Formula & Symmetry & Theory & Result \\
\hline
Ag$_2$Fe$_3$O$_2$F$_7$ & P4/mmm, tetragonal & r²SCAN+U & net magnetic moment μ 0.0 μB per atom \\
LiMn$_8$Ge$_3$ & Cmcm, orthorhombic & r2SCAN & net magnetic moment μ 1.1 μB per atom \\
NaScS2 & R-3m & r2SCAN & average volume per atom 20 A^3/atom \\
Eu(OH)$_2$I & P2$_1$/m, monoclinic & the free ion's multiplets & 300 K effective moment of the f-block ion in the free-ion limit 3.1 μ_B \\
LiAlS2 & Pna21 & an optimally tuned hybrid & calculated band gap 6.5 eV \\
Ra$_2$ZnSb$_2$ & Ibam, orthorhombic & r²SCAN+rVV10 & net magnetic moment μ 0.0 μB per atom \\
EuPt$_2$In & Cmc2$_1$, orthorhombic & PBE & net magnetic moment μ 0.0 μB per atom \\
Li$_4$Ni$_3$GaGe$_2$ & R$\bar{3}$m, rhombohedral & r2SCAN & ρ$_{calc}$ 5.79 g/cc; cohesive energy (E$_{coh}$) 3.40 eV/atom; density of states at the Fermi energy 0.381 per eV per atom \\